First-principles data

## InSnBi [Pnma, #62]
r²SCAN+rVV10 results
Ep,mid/Ep,max of the three principal plasma energies: 0.90
flat-surface solar absorptance: 18 %
visible light transmittance of a film 10 nm thick: 13 %
localised surface plasmon Q factor (−ε1/ε2) for 1550 nm light: 0.59
reflectance R at λ = 1550 nm: 84 %
reflectance contrast between polarisations at 1550 nm: 2 points

## Ta5W2 [I4/mmm, #139]
r2SCAN results
Ep,mid/Ep,max of the three principal plasma energies: 1
flat-surface solar absorptance: 36 %
visible light transmittance of a film 10 nm thick: 26 %
localised surface plasmon Q factor (−ε1/ε2) for 633 nm light: 0.00
reflectance R at λ = 633 nm: 48 %
reflectance contrast between polarisations at 633 nm: 1 points

## Mg2Pd5Te [Pbam, #55]
r2SCAN results
Ep,mid/Ep,max of the three principal plasma energies: 1
flat-surface solar absorptance: 39 %
visible light transmittance of a film 10 nm thick: 25 %
localised surface plasmon Q factor (−ε1/ε2) for 633 nm light: 0.26
reflectance R at λ = 633 nm: 60 %
reflectance contrast between polarisations at 633 nm: 8 points

## Ta6W5Fe [Immm, #71]
r2SCAN results
Ep,mid/Ep,max of the three principal plasma energies: 0.88
flat-surface solar absorptance: 35 %
visible light transmittance of a film 10 nm thick: 23.3 %
localised surface plasmon Q factor (−ε1/ε2) for 555 nm light: 0.03
reflectance R at λ = 555 nm: 53 %
reflectance contrast between polarisations at 555 nm: 1 points

## V2GeC [P63/mmc, #194]
r2SCAN results
Ep,mid/Ep,max of the three principal plasma energies: 1
flat-surface solar absorptance: 44 %
visible light transmittance of a film 200 nm thick: 0.00 %
localised surface plasmon Q factor (−ε1/ε2) for 555 nm light: 0.00
reflectance R at λ = 555 nm: 50 %
reflectance contrast between polarisations at 555 nm: 15 points

## TaNiB [Cmcm, #63]
r2SCAN results
Ep,mid/Ep,max of the three principal plasma energies: 0.92
flat-surface solar absorptance: 44 %
visible light transmittance of a film 10 nm thick: 19 %
localised surface plasmon Q factor (−ε1/ε2) for 555 nm light: 0.00
reflectance R at λ = 555 nm: 52 %
reflectance contrast between polarisations at 555 nm: 8 points

## Ba2Cu3Sn5 [Ibam, #72]
r2SCAN results
Ep,mid/Ep,max of the three principal plasma energies: 1
flat-surface solar absorptance: 40 %
visible light transmittance of a film 10 nm thick: 25 %
localised surface plasmon Q factor (−ε1/ε2) for 633 nm light: 0.07
reflectance R at λ = 633 nm: 54 %
reflectance contrast between polarisations at 633 nm: 13 points

## Fe4Ni5 [I4/mmm, #139]
r2SCAN results
Ep,mid/Ep,max of the three principal plasma energies: 0.95
flat-surface solar absorptance: 34 %
visible light transmittance of a film 10 nm thick: 16 %
localised surface plasmon Q factor (−ε1/ε2) for 633 nm light: 0.14
reflectance R at λ = 633 nm: 61 %
reflectance contrast between polarisations at 633 nm: 2 points

## CaMgSn [Pnma, #62]
r2SCAN results
remark: only rough, in a semimetal
Ep,mid/Ep,max of the three principal plasma energies: 0.95

## hexagonal tantalum heminitride [P-31m, #162]
r2SCAN results
Ep,mid/Ep,max of the three principal plasma energies: 0.63
flat-surface solar absorptance: 47 %
visible light transmittance of a film 10 nm thick: 20 %
localised surface plasmon Q factor (−ε1/ε2) for 633 nm light: 0.00
reflectance R at λ = 633 nm: 52 %
reflectance contrast between polarisations at 633 nm: 14 points

## FeGa2Al6 [P-62m, #189]
r2SCAN results
Ep,mid/Ep,max of the three principal plasma energies: 0.43
flat-surface solar absorptance: 33 %
visible light transmittance of a film 10 nm thick: 6.3 %
localised surface plasmon Q factor (−ε1/ε2) for 555 nm light: 0.00
reflectance R at λ = 555 nm: 68 %
reflectance contrast between polarisations at 555 nm: 2 points

## LaC [I4/mmm, #139]
r2SCAN results
Ep,mid/Ep,max of the three principal plasma energies: 1
flat-surface solar absorptance: 45 %
visible light transmittance of a film 10 nm thick: 58 %
localised surface plasmon Q factor (−ε1/ε2) for 633 nm light: 0.79
reflectance R at λ = 633 nm: 54 %
reflectance contrast between polarisations at 633 nm: 51 points

## Ta8Mn [I4/mmm]
r2SCAN results
Ep,mid/Ep,max of the three principal plasma energies: 0.66
flat-surface solar absorptance: 35 %
visible light transmittance of a film 10 nm thick: 22 %
localised surface plasmon Q factor (−ε1/ε2) for 250 nm light: 0.00
reflectance R at λ = 250 nm: 45 %
reflectance contrast between polarisations at 250 nm: 2 points

## Sc2BiSe [R-3m]
r2SCAN results
Ep,mid/Ep,max of the three principal plasma energies: 1
flat-surface solar absorptance: 56 %
visible light transmittance of a film 10 nm thick: 35 %
localised surface plasmon Q factor (−ε1/ε2) for 633 nm light: 0.00
reflectance R at λ = 633 nm: 38 %
reflectance contrast between polarisations at 633 nm: 9 points

## Ni3Pt2B2 [C2/c, #15]
r2SCAN results
Ep,mid/Ep,max of the three principal plasma energies: 0.91
flat-surface solar absorptance: 38 %
visible light transmittance of a film 10 nm thick: 25 %
localised surface plasmon Q factor (−ε1/ε2) for 633 nm light: 0.30
reflectance R at λ = 633 nm: 60 %
reflectance contrast between polarisations at 633 nm: 4 points

## Hf2Te [C2/m]
r2SCAN results
Ep,mid/Ep,max of the three principal plasma energies: 0.60
flat-surface solar absorptance: 51 %
visible light transmittance of a film 10 nm thick: 29 %
localised surface plasmon Q factor (−ε1/ε2) for 633 nm light: 0.00
reflectance R at λ = 633 nm: 44 %
reflectance contrast between polarisations at 633 nm: 4 points

## Zr4Ta2C5 [C2/m, #12]
r2SCAN results
Ep,mid/Ep,max of the three principal plasma energies: 0.77
flat-surface solar absorptance: 48 %
visible light transmittance of a film 10 nm thick: 30 %
localised surface plasmon Q factor (−ε1/ε2) for 633 nm light: 0.00
reflectance R at λ = 633 nm: 49 %
reflectance contrast between polarisations at 633 nm: 10 points

## Fe3CoB4 [Pm, #6]
r2SCAN results
Ep,mid/Ep,max of the three principal plasma energies: 0.89
flat-surface solar absorptance: 43 %
visible light transmittance of a film 10 nm thick: 23 %
localised surface plasmon Q factor (−ε1/ε2) for 633 nm light: 0.00
reflectance R at λ = 633 nm: 53 %
reflectance contrast between polarisations at 633 nm: 7 points

## Pt5B2 [C2/c, #15]
r2SCAN results
Ep,mid/Ep,max of the three principal plasma energies: 0.94
flat-surface solar absorptance: 41 %
visible light transmittance of a film 10 nm thick: 30 %
localised surface plasmon Q factor (−ε1/ε2) for 633 nm light: 0.14
reflectance R at λ = 633 nm: 54 %
reflectance contrast between polarisations at 633 nm: 9 points

## Y3Se4 [R3m, #160]
r2SCAN results
Ep,mid/Ep,max of the three principal plasma energies: 1
flat-surface solar absorptance: 72 %
localised surface plasmon Q factor (−ε1/ε2) for 1550 nm light: 0.00
reflectance R at λ = 1550 nm: 63 %
reflectance contrast between polarisations at 1550 nm: 43 points

## ScHf6N [C2/c, #15]
r2SCAN results
Ep,mid/Ep,max of the three principal plasma energies: 0.75
flat-surface solar absorptance: 46 %
visible light transmittance of a film 10 nm thick: 22 %
localised surface plasmon Q factor (−ε1/ε2) for 633 nm light: 0.00
reflectance R at λ = 633 nm: 52 %
reflectance contrast between polarisations at 633 nm: 2 points

## Sc3GaN2 [P63/mmc]
r2SCAN results
Ep,mid/Ep,max of the three principal plasma energies: 1
flat-surface solar absorptance: 50 %
visible light transmittance of a film 10 nm thick: 44 %
localised surface plasmon Q factor (−ε1/ε2) for 633 nm light: 0.24
reflectance R at λ = 633 nm: 55 %
reflectance contrast between polarisations at 633 nm: 1 points

## alpha-Ti2Se
r²SCAN+rVV10 results
Ep,mid/Ep,max of the three principal plasma energies: 0.69
flat-surface solar absorptance: 44 %
visible light transmittance of a film 10 nm thick: 23 %
localised surface plasmon Q factor (−ε1/ε2) for 633 nm light: 0.00
reflectance R at λ = 633 nm: 54 %
reflectance contrast between polarisations at 633 nm: 3 points

## C11b Zr2Cu
r2SCAN results
Ep,mid/Ep,max of the three principal plasma energies: 1
flat-surface solar absorptance: 39 %
visible light transmittance of a film 10 nm thick: 18 %
localised surface plasmon Q factor (−ε1/ε2) for 350 nm light: 0.13
reflectance R at λ = 350 nm: 45 %
reflectance contrast between polarisations at 350 nm: 7 points